DFT results

Calculations on Tc on Ga's site in beta-Ga2O3 (C2/m) (charge +3, spin 1/2, on the Ga site with 4 O at a mean 1.84 Å, about Cs symmetry, nucleus: Ga with 6 O at 1.90 to 2.23 Å, 3.55 Å from the atom with the most spin, mean of 2 alike) with HSE06 (remark: the isotropic part lacks core polarization) yield a principal value of A(⁶⁹Ga) closest to zero of 18.3 MHz, a middle principal value of A(⁶⁹Ga) by magnitude of 19.1 MHz and a ⁶⁹Ga A-tensor eigenvalue of largest magnitude of 25.1 MHz.